{"compound": "Cr2RhN", "space_group": "#160", "method": "MACE-MPA-0 (machine-learned potential)", "single-crystal elastic constant C44 [GPa]": 104.4, "Poisson's ratio (Hill)": 0.276, "longitudinal sound velocity vl (polycrystalline) [km s⁻¹]": 6.040, "polycrystalline shear wave velocity [km s⁻¹]": 3.362, "Debye temperature from elastic wave velocities [K]": 508.6}
{"compound": "Ti2FePdSb2", "space_group": "#122", "method": "MACE-MPA-0 (machine-learned potential)", "single-crystal elastic constant C44 [GPa]": 47.63, "maximum zone-centre phonon frequency ω_max of the modelled cell [cm-1]": 243.0, "Poisson's ratio (Hill)": 0.340, "longitudinal sound velocity vl (polycrystalline) [km s⁻¹]": 5.188, "polycrystalline shear wave velocity [km s⁻¹]": 2.553, "Debye temperature from elastic wave velocities [K]": 326.0}